{"formula": "gaseous HfCl3(OAc)⁻", "case": "doublet, anion of: (acetato)trichlorohafnium", "xc": "ωB97X-D3(BJ)", "smallest Cl–Hf–O bond angle [deg]": 87, "∠(Cl–Hf–O)_max [deg]": 153, "O–Hf–O angle [deg]": 58}